First-principles data

DFT-HSE06 run on SnAgBa (100) surface [#129], 4.9-Å-thick slab finished: calculated band-gap energy = 0.00 eV
DFT-r2SCAN run on GeSi13 [#146] finished: calculated max. energy gap near EF = 0.764 eV, calculated HOMO-LUMO gap = 0.764 eV